| compound | case | theory | remark | Gibbs free energy of the reactant complex relative to the separated reactants at 25 °C [kJ mol⁻¹] | first transition-state free energy referenced to the reactants at infinite separation (silicon–oxygen bond formation, 25 °C) [kJ mol⁻¹] | ΔG(INT) vs. separated reactants (bond intact, 25 °C) [kJ mol⁻¹] | free energy of the second transition state (formation of the Si-O bond with cleavage of the Si-Si and O-O bonds) with respect to the isolated reactants at 25 °C [kJ mol⁻¹] | free energy of the product complex with respect to the isolated reactants at 25 °C [kJ mol⁻¹] |
|---|---|---|---|---|---|---|---|---|
| oxidation of the Si-Si linkage in SiH(SiH₃)₂-SiH₃ (a molecular model of silicon) in aqueous media with H₂O₂ as the oxidant | 1 further explicit water, etchant at 1 mol/L, multistep oxidation | ωB97M-V/C-PCM//B3LYP-D4 | this method missed its lab check | 34.6 | 151.2 | 146.0 | 142.5 | -454.7 |